Computed values

Within PBE0@PBE, CdZn5S4TeSe (Cm) is found to have a calculated band gap of 2.6 eV. Within HSE06@PBE, spinel HgIn2S4 is found to have a calculated band gap of 1.5 eV. Experiment gives it a band gap of 2.0 eV (spinel).